Relaxed structures from a DFT study of F on C's site at the C core of the 90° Shockley partial in SiC (F-43m)

They can include metastable forms and reference structures, such as a clean host or a free molecule. Learned potentials proposed many of the starting structures, and made any amorphous part.

The defect in the perfect supercell (C287FSi288, charge +1), relaxed in r2SCAN:
576
Lattice="16.0065 -15.0911 0 16.0065 15.0911 0 0 0 12.3218" pbc="T T T"
C 16.009 -13.203 0.001
Si 17.788 -12.574 0.001
C 12.449 -10.688 0
C 17.785 -10.689 0.001
Si 14.229 -10.059 0.001
Si 19.563 -10.062 0.001
C 8.892 -8.174 0
C 14.228 -8.174 0
C 19.563 -8.174 0
Si 10.671 -7.545 0
Si 16.006 -7.545 0
Si 21.338 -7.549 0.003
C 10.671 -5.66 0
C 16.006 -5.659 0
C 21.342 -5.659 0.001
Si 7.115 -5.03 0.001
Si 12.449 -5.031 0
Si 17.782 -5.03 0
Si 23.112 -5.038 0.007
C 28.476 -3.153 0.026
C 7.115 -3.144 0.001
C 12.449 -3.145 0
C 17.783 -3.144 -0.001
Si 3.562 -2.514 0.001
Si 8.893 -2.516 0
Si 14.226 -2.516 0
Si 19.556 -2.512 -0.001
C 3.559 -0.628 0.001
C 8.893 -0.63 0.001
C 14.227 -0.63 0
C 19.561 -0.628 -0.001
C 30.24 -0.625 0.004
Si 0.01 0.005 0.003
Si 5.338 -0.001 0.001
Si 10.671 -0.003 0
Si 16.004 0 0
Si 21.333 0.006 0
Si 26.682 0.011 0.007
C 5.336 1.886 0.001
C 10.671 1.884 0.001
C 16.006 1.886 0
C 21.34 1.888 -0.001
C 26.678 1.887 0.001
Si 7.114 2.511 0.001
Si 12.45 2.51 0.001
Si 17.783 2.516 0
Si 23.116 2.522 -0.001
Si 28.459 2.521 0.003
C 7.113 4.399 0.001
C 12.45 4.398 0.002
C 17.784 4.402 0
C 23.12 4.404 -0.001
Si 8.892 5.019 0.003
Si 14.229 5.027 0.001
Si 19.562 5.032 0
Si 24.898 5.033 0
C 8.891 6.911 0.004
C 14.229 6.916 0.002
C 19.563 6.918 0.001
Si 10.676 7.51 0.009
Si 16.009 7.544 0.002
Si 21.342 7.547 0
C 10.687 9.417 0.026
C 16.008 9.432 0.002
C 21.342 9.433 0.001
Si 12.465 10.05 0.01
Si 17.789 10.061 0.001
C 17.789 11.948 0.002
Si 14.263 12.583 0.009
Si 24.757 -2.414 0.258
Si 15.12 -12.574 1.541
C 15.117 -10.689 1.541
C 20.453 -10.689 1.541
Si 11.56 -10.058 1.541
Si 16.896 -10.06 1.541
C 11.56 -8.174 1.541
C 16.895 -8.174 1.541
C 22.231 -8.174 1.541
Si 8.003 -7.544 1.54
Si 13.338 -7.545 1.541
Si 18.672 -7.546 1.541
C 8.003 -5.659 1.541
C 13.338 -5.66 1.54
C 18.673 -5.659 1.54
C 24.012 -5.658 1.54
Si 9.782 -5.03 1.541
Si 15.116 -5.031 1.54
Si 20.447 -5.033 1.543
C 4.448 -3.144 1.541
C 9.782 -3.145 1.54
C 15.116 -3.145 1.54
C 20.443 -3.144 1.542
Si 6.227 -2.515 1.541
Si 11.56 -2.516 1.54
Si 16.891 -2.515 1.54
C 0.893 -0.628 1.542
C 6.226 -0.629 1.541
C 11.56 -0.63 1.54
C 16.894 -0.629 1.54
C 22.225 -0.624 1.54
C 27.567 -0.631 1.54
Si 2.673 0.001 1.542
Si 8.004 -0.002 1.541
Si 13.338 -0.002 1.54
Si 18.669 0.002 1.54
Si 29.352 0.005 1.545
C 2.669 1.887 1.541
C 8.004 1.885 1.541
C 13.339 1.884 1.541
C 18.672 1.888 1.54
C 24.007 1.896 1.542
C 29.345 1.887 1.541
Si 4.448 2.515 1.541
Si 9.782 2.51 1.541
Si 15.116 2.514 1.541
Si 20.449 2.519 1.54
Si 25.789 2.522 1.543
C 9.783 4.398 1.542
C 15.117 4.401 1.541
C 20.452 4.403 1.54
C 25.788 4.403 1.54
Si 6.225 5.027 1.541
Si 11.563 5.018 1.545
Si 16.896 5.03 1.541
Si 22.23 5.034 1.54
C 11.565 6.907 1.548
C 16.896 6.917 1.541
C 22.231 6.918 1.54
Si 8.001 7.538 1.544
Si 13.345 7.539 1.544
Si 18.675 7.546 1.541
C 13.342 9.43 1.545
C 18.675 9.433 1.541
Si 15.126 10.058 1.544
Si 20.455 10.062 1.541
C 15.128 11.946 1.548
Si 16.909 12.578 1.545
Si 25.789 -5.042 1.556
C 25.801 -3.153 1.562
Si 22.208 -2.508 1.558
Si 27.578 -2.512 1.556
Si 23.995 0.019 1.558
C 16.007 -13.204 3.081
Si 17.787 -12.575 3.081
C 12.449 -10.689 3.081
C 17.785 -10.689 3.081
Si 14.228 -10.059 3.081
Si 19.563 -10.062 3.081
C 8.892 -8.173 3.081
C 14.228 -8.174 3.081
C 19.563 -8.174 3.081
Si 10.671 -7.544 3.081
Si 16.005 -7.546 3.081
Si 21.339 -7.548 3.081
C 10.671 -5.659 3.081
C 16.005 -5.66 3.081
C 21.341 -5.659 3.08
Si 7.115 -5.03 3.081
Si 12.449 -5.031 3.081
Si 17.781 -5.03 3.081
Si 23.115 -5.033 3.085
C 7.115 -3.144 3.081
C 12.449 -3.145 3.08
C 17.78 -3.144 3.081
C 23.116 -3.144 3.082
C 28.459 -3.145 3.085
Si 3.562 -2.514 3.082
Si 8.893 -2.516 3.081
Si 14.226 -2.516 3.08
Si 19.552 -2.513 3.083
Si 24.887 -2.507 3.101
C 3.559 -0.628 3.081
C 8.893 -0.63 3.081
C 14.227 -0.63 3.08
C 19.559 -0.627 3.08
C 24.898 -0.624 3.082
C 30.236 -0.629 3.082
Si 0.004 0.002 3.081
Si 5.338 0 3.081
Si 10.671 -0.003 3.081
Si 16.003 0 3.08
Si 21.331 0.007 3.082
Si 26.678 0.006 3.085
C 5.336 1.886 3.081
C 10.671 1.885 3.081
C 16.006 1.886 3.08
C 21.339 1.89 3.08
C 26.677 1.888 3.08
Si 7.115 2.513 3.081
Si 12.45 2.51 3.082
Si 17.782 2.517 3.08
Si 23.114 2.525 3.083
Si 28.457 2.519 3.081
C 7.114 4.401 3.081
C 12.451 4.397 3.084
C 17.784 4.402 3.08
C 23.119 4.407 3.081
Si 8.892 5.026 3.081
Si 14.229 5.027 3.082
Si 19.562 5.033 3.08
Si 24.898 5.034 3.081
C 8.893 6.916 3.082
C 14.229 6.915 3.083
C 19.563 6.918 3.081
Si 10.672 7.538 3.086
Si 16.009 7.544 3.082
Si 21.342 7.548 3.08
C 10.673 9.43 3.085
C 16.009 9.431 3.083
C 21.342 9.433 3.081
Si 12.452 10.059 3.083
Si 17.789 10.061 3.083
C 17.79 11.947 3.084
Si 14.235 12.578 3.086
Si 15.119 -12.574 4.621
C 15.117 -10.689 4.621
C 20.453 -10.69 4.621
Si 11.56 -10.058 4.621
Si 16.896 -10.06 4.621
C 11.56 -8.174 4.621
C 16.895 -8.174 4.621
C 22.231 -8.174 4.621
Si 8.003 -7.543 4.621
Si 13.338 -7.545 4.621
Si 18.672 -7.546 4.621
C 8.003 -5.659 4.621
C 13.338 -5.66 4.621
C 18.673 -5.659 4.621
C 24.01 -5.659 4.621
Si 9.782 -5.03 4.621
Si 15.115 -5.031 4.621
Si 20.448 -5.03 4.62
Si 25.786 -5.035 4.623
C 4.449 -3.144 4.622
C 9.782 -3.144 4.621
C 15.114 -3.145 4.621
C 20.446 -3.143 4.619
C 25.79 -3.145 4.621
Si 6.228 -2.515 4.621
Si 11.56 -2.516 4.621
Si 16.889 -2.515 4.62
Si 22.219 -2.512 4.619
Si 27.57 -2.512 4.623
C 0.89 -0.629 4.622
C 6.226 -0.629 4.621
C 11.56 -0.63 4.621
C 16.892 -0.629 4.62
C 22.227 -0.626 4.618
C 27.567 -0.629 4.621
Si 2.671 0.001 4.621
Si 8.005 -0.001 4.621
Si 13.338 -0.003 4.621
Si 18.667 0.003 4.62
Si 24.003 0.011 4.619
Si 29.348 0.002 4.621
C 2.668 1.887 4.621
C 8.004 1.886 4.621
C 13.339 1.884 4.621
C 18.672 1.888 4.62
C 24.006 1.892 4.619
C 29.345 1.887 4.621
Si 4.447 2.515 4.621
Si 9.782 2.512 4.621
Si 15.117 2.514 4.621
Si 20.448 2.521 4.62
Si 25.787 2.52 4.62
C 9.783 4.401 4.621
C 15.118 4.401 4.622
C 20.451 4.405 4.62
C 25.788 4.403 4.621
Si 6.224 5.028 4.621
Si 11.562 5.026 4.622
Si 16.896 5.03 4.621
Si 22.229 5.036 4.62
C 11.562 6.915 4.623
C 16.897 6.917 4.622
C 22.23 6.92 4.621
Si 8.002 7.542 4.621
Si 13.341 7.543 4.623
Si 18.676 7.546 4.621
C 13.339 9.432 4.624
C 18.676 9.432 4.622
Si 15.12 10.06 4.623
Si 20.455 10.062 4.622
C 15.119 11.947 4.623
Si 16.901 12.576 4.622
Si 24.887 -2.506 6.14
C 16.007 -13.204 6.161
Si 17.787 -12.575 6.161
C 12.449 -10.689 6.161
C 17.785 -10.689 6.161
Si 14.228 -10.059 6.161
Si 19.563 -10.062 6.161
C 8.892 -8.173 6.161
C 14.227 -8.175 6.161
C 19.563 -8.174 6.161
Si 10.671 -7.544 6.161
Si 16.005 -7.546 6.161
Si 21.339 -7.547 6.16
C 10.671 -5.659 6.161
C 16.005 -5.66 6.161
C 21.34 -5.659 6.161
Si 7.115 -5.03 6.161
Si 12.449 -5.031 6.161
Si 17.781 -5.031 6.16
Si 23.114 -5.031 6.156
C 7.115 -3.144 6.162
C 12.449 -3.145 6.161
C 17.779 -3.144 6.159
C 23.114 -3.143 6.155
C 28.456 -3.144 6.164
Si 3.562 -2.515 6.161
Si 8.893 -2.516 6.161
Si 14.226 -2.516 6.161
Si 19.551 -2.513 6.156
C 3.559 -0.628 6.161
C 8.893 -0.63 6.161
C 14.227 -0.63 6.161
C 19.558 -0.627 6.159
C 24.895 -0.623 6.155
C 30.235 -0.629 6.161
Si 0.004 0.002 6.161
Si 5.338 0 6.161
Si 10.671 -0.002 6.161
Si 16.003 0 6.161
Si 21.331 0.008 6.155
Si 26.676 0.007 6.156
C 5.336 1.886 6.161
C 10.672 1.885 6.161
C 16.006 1.886 6.161
C 21.338 1.891 6.159
C 26.677 1.888 6.161
Si 7.115 2.513 6.161
Si 12.45 2.511 6.161
Si 17.782 2.516 6.161
Si 23.114 2.526 6.156
Si 28.457 2.519 6.16
C 7.114 4.401 6.161
C 12.451 4.398 6.16
C 17.784 4.402 6.161
C 23.118 4.407 6.16
Si 8.892 5.026 6.161
Si 14.229 5.028 6.161
Si 19.562 5.033 6.161
Si 24.898 5.034 6.161
C 8.893 6.916 6.161
C 14.229 6.916 6.162
C 19.564 6.918 6.162
Si 10.671 7.541 6.16
Si 16.009 7.544 6.162
Si 21.342 7.548 6.161
C 10.671 9.432 6.164
C 16.008 9.431 6.162
C 21.343 9.433 6.162
Si 12.451 10.06 6.164
Si 17.788 10.061 6.161
C 17.789 11.947 6.161
Si 14.233 12.578 6.16
Si 15.12 -12.574 7.701
C 15.117 -10.689 7.702
C 20.453 -10.689 7.702
Si 11.56 -10.058 7.701
Si 16.896 -10.06 7.701
C 11.56 -8.174 7.702
C 16.895 -8.174 7.701
C 22.231 -8.174 7.701
Si 8.003 -7.544 7.702
Si 13.338 -7.545 7.701
Si 18.672 -7.546 7.701
C 8.003 -5.659 7.702
C 13.338 -5.66 7.702
C 18.672 -5.659 7.701
C 24.009 -5.658 7.701
Si 9.782 -5.03 7.702
Si 15.116 -5.031 7.701
Si 20.446 -5.032 7.698
Si 25.782 -5.032 7.691
C 4.448 -3.144 7.702
C 9.782 -3.145 7.702
C 15.116 -3.145 7.702
C 20.44 -3.144 7.696
C 25.784 -3.141 7.684
Si 6.227 -2.515 7.702
Si 11.56 -2.516 7.702
Si 16.891 -2.515 7.701
Si 22.203 -2.507 7.679
Si 27.567 -2.509 7.691
C 0.892 -0.628 7.701
C 6.226 -0.629 7.702
C 11.56 -0.63 7.702
C 16.894 -0.629 7.701
C 22.223 -0.623 7.695
C 27.566 -0.628 7.701
Si 2.672 0.001 7.701
Si 8.004 -0.002 7.701
Si 13.338 -0.002 7.701
Si 18.669 0.002 7.7
Si 23.993 0.024 7.679
Si 29.35 0.005 7.698
C 2.669 1.887 7.701
C 8.004 1.885 7.701
C 13.339 1.884 7.701
C 18.673 1.888 7.701
C 24.005 1.898 7.696
C 29.345 1.887 7.701
Si 4.448 2.515 7.701
Si 9.782 2.51 7.701
Si 15.117 2.514 7.701
Si 20.449 2.519 7.7
Si 25.788 2.522 7.698
C 9.783 4.399 7.701
C 15.117 4.401 7.702
C 20.452 4.403 7.701
C 25.788 4.403 7.701
Si 6.224 5.028 7.701
Si 11.562 5.02 7.699
Si 16.896 5.03 7.702
Si 22.23 5.035 7.701
C 11.564 6.91 7.697
C 16.896 6.917 7.702
C 22.231 6.918 7.702
Si 8 7.539 7.698
Si 13.344 7.541 7.701
Si 18.675 7.546 7.702
C 13.341 9.431 7.703
C 18.675 9.432 7.702
Si 15.124 10.058 7.701
Si 20.455 10.061 7.702
C 15.125 11.946 7.697
Si 16.907 12.578 7.699
Si 24.78 -2.431 9.046
C 16.008 -13.203 9.242
Si 17.788 -12.574 9.242
C 12.449 -10.689 9.242
C 17.786 -10.689 9.242
Si 14.229 -10.059 9.242
Si 19.563 -10.062 9.242
C 8.892 -8.174 9.242
C 14.228 -8.174 9.242
C 19.563 -8.174 9.242
Si 10.671 -7.544 9.242
Si 16.006 -7.545 9.242
Si 21.339 -7.549 9.239
C 10.671 -5.66 9.242
C 16.006 -5.659 9.242
C 21.342 -5.658 9.241
Si 7.115 -5.03 9.242
Si 12.449 -5.031 9.242
Si 17.782 -5.03 9.242
Si 23.11 -5.032 9.23
C 28.465 -3.151 9.227
C 7.115 -3.144 9.242
C 12.449 -3.145 9.242
C 17.782 -3.144 9.242
C 23.099 -3.14 9.226
Si 3.562 -2.514 9.242
Si 8.893 -2.516 9.242
Si 14.226 -2.516 9.242
Si 19.555 -2.513 9.24
C 3.559 -0.628 9.242
C 8.893 -0.63 9.242
C 14.227 -0.63 9.242
C 19.561 -0.628 9.241
C 24.889 -0.61 9.226
C 30.239 -0.626 9.239
Si 0.009 0.005 9.24
Si 5.338 -0.001 9.242
Si 10.671 -0.003 9.242
Si 16.004 0 9.241
Si 21.333 0.007 9.237
Si 26.676 0.011 9.23
C 5.336 1.886 9.242
C 10.671 1.884 9.242
C 16.006 1.886 9.242
C 21.34 1.889 9.241
C 26.677 1.887 9.241
Si 7.114 2.511 9.242
Si 12.45 2.51 9.241
Si 17.783 2.516 9.241
Si 23.115 2.523 9.24
Si 28.458 2.52 9.239
C 7.113 4.399 9.242
C 12.451 4.398 9.241
C 17.784 4.402 9.242
C 23.12 4.404 9.242
Si 8.892 5.02 9.24
Si 14.229 5.027 9.242
Si 19.562 5.032 9.242
Si 24.898 5.033 9.242
C 8.891 6.912 9.239
C 14.229 6.916 9.242
C 19.563 6.918 9.242
Si 10.675 7.515 9.236
Si 16.009 7.544 9.242
Si 21.342 7.547 9.242
C 10.681 9.426 9.227
C 16.007 9.432 9.242
C 21.342 9.433 9.242
Si 12.461 10.053 9.24
Si 17.789 10.061 9.242
C 17.788 11.948 9.241
Si 14.258 12.582 9.236
F 25.589 -3.003 10.474
Si 15.125 -12.569 10.782
C 15.119 -10.687 10.782
C 20.451 -10.691 10.782
Si 11.56 -10.059 10.782
Si 16.898 -10.059 10.782
C 11.56 -8.175 10.782
C 16.896 -8.173 10.782
C 22.225 -8.18 10.782
Si 8.003 -7.544 10.782
Si 13.338 -7.545 10.782
Si 18.673 -7.545 10.782
C 8.003 -5.659 10.782
C 13.338 -5.66 10.782
C 18.675 -5.658 10.782
C 23.992 -5.664 10.782
Si 25.795 -5.344 10.792
Si 9.782 -5.03 10.782
Si 15.116 -5.031 10.782
Si 20.451 -5.03 10.782
C 4.448 -3.144 10.782
C 9.782 -3.145 10.782
C 15.116 -3.144 10.782
C 20.451 -3.143 10.781
Si 6.227 -2.515 10.782
Si 11.56 -2.516 10.782
Si 16.892 -2.515 10.781
Si 22.216 -2.508 10.774
Si 27.865 -2.417 10.793
C 0.892 -0.628 10.782
C 6.226 -0.629 10.782
C 11.56 -0.63 10.782
C 16.894 -0.629 10.781
C 22.229 -0.627 10.78
C 27.566 -0.61 10.781
Si 2.672 0.001 10.782
Si 8.004 -0.002 10.782
Si 13.338 -0.002 10.782
Si 18.669 0.002 10.781
Si 23.998 0.012 10.774
Si 29.371 0.017 10.782
C 2.669 1.887 10.782
C 8.003 1.885 10.782
C 13.339 1.885 10.782
C 18.673 1.887 10.781
C 24.009 1.888 10.781
C 29.349 1.894 10.782
Si 4.447 2.513 10.782
Si 9.782 2.51 10.782
Si 15.117 2.514 10.782
Si 20.449 2.519 10.781
Si 25.788 2.517 10.782
C 9.782 4.399 10.782
C 15.117 4.401 10.782
C 20.452 4.403 10.782
C 25.788 4.401 10.782
Si 6.222 5.021 10.782
Si 11.563 5.019 10.782
Si 16.896 5.03 10.782
Si 22.23 5.034 10.782
C 11.564 6.91 10.783
C 16.896 6.917 10.783
C 22.231 6.918 10.782
Si 7.996 7.516 10.782
Si 13.345 7.538 10.783
Si 18.675 7.546 10.782
C 13.338 9.432 10.784
C 18.675 9.432 10.783
Si 15.126 10.058 10.783
Si 20.455 10.061 10.782
C 15.125 11.946 10.783
Si 16.908 12.577 10.783
C 23.102 -3.15 12.319
C 24.898 -0.609 12.319
